When a neutral Zr vacancy in ZrTi3Ge2 in I4mm (30-atom cell) is calculated with PBEsol, the mean density of states in a window of roughly ±0.4 eV centred on EF is 1.011 states/eV per atom.

We ran PBEsol on a Ta dopant on a Ca site in CaMgSn₆ in P4/mmm, No. 123 (1-in-4 replacement) and found that its mean density of states in a window of roughly ±0.4 eV centred on EF is 0.473 states/eV per atom.

We ran SCAN on Mo₃ReS₄Se₄ in Pmm2, No. 25 and found that its mean density of states in a window of roughly ±0.4 eV centred on EF is 0.217 states/eV per atom.

When a neutral Al-site vacancy (site 1 of 3) in Ba₂Al₄Si₃Ge in P4̄m2, No. 115 (supercell size: 30 atoms) is calculated with optB88-vdW, the mean density of states in a window of roughly ±0.4 eV centred on EF is 0.287 states/eV per atom.

We ran v2-sregTM on Sc₇BCl₁₂ in R3̄, No. 148 and found that its mean density of states in a window of roughly ±0.4 eV centred on EF is 0.459 states/eV per atom.

When Pt4AgTe8 in I-4m2 is calculated with OFR2, the mean density of states in a window of roughly ±0.4 eV centred on EF is 0.425 states/eV per atom.

We ran LDA on RhSb3Se8 in R-3m and found that its mean density of states in a window of roughly ±0.4 eV centred on EF is 0.402 states/eV per atom.

We ran HSE06 on a Pb dopant on an Al site (8-fold site) in MnIr₂Al₃ in P4/mmm, No. 123 (1-in-12 replacement) and found that its mean density of states in a window of roughly ±0.4 eV centred on EF is 0.249 states/eV per atom, its spin polarisation of the electronic states near the Fermi level is -35.09 %, its net spin magnetic moment per cell is 12.68 μ_B and its highest spin magnetic moment among all atomic sites is 3.682 μ_B.

We ran PBEsol on an Ag dopant on a Ni site in WCo₂Ni in P4/mmm, No. 123 (1-in-8 replacement) (remark: doubtful: the average over energy may be far from the value at the Fermi level itself, and can even change the other way) and found that its mean density of states in a window of roughly ±0.4 eV centred on EF is 0.913 states/eV per atom.

When Hf₄P₅ in I4/m, No. 87 is calculated with r2SCAN, the mean density of states in a window of roughly ±0.4 eV centred on EF is 0.248 states/eV per atom.

When a Cd dopant on a Mg site in MgIn₂ in C2/c, No. 15 (1-in-8 replacement) is calculated with r2SCAN, the mean density of states in a window of roughly ±0.4 eV centred on EF is 0.376 states/eV per atom.

When V₁₁Ru in Immm, No. 71 is calculated with SOGGA, the mean density of states in a window of roughly ±0.4 eV centred on EF is 1.343 states/eV per atom.